interstitial H near the interface of Al2O3 on cation-terminated In0.5Ga0.5As(001), 4.3 Å into the In0.5Ga0.5As from interface 1, the upper cation-terminated (001) face of In0.5Ga0.5As against Al2O3, bonded to 1 As at charge +1, bonded to 1 Ga at charge -1; r2SCAN (remark: one site in one model; shallow levels aren't counted; its depth differs with its charge); stable charge across the gap of In0.5Ga0.5As: 1 e